Computed values

TaMn2Co3 (Cmmm) / r²SCAN / field gradient Vzz (Ta): -2.67 ×10²¹ V/m² / field gradient's asymmetry (Ta): 0.93 / quadrupole coupling size (Ta): 205 MHz / highest NQR line (Ta): 39.9 MHz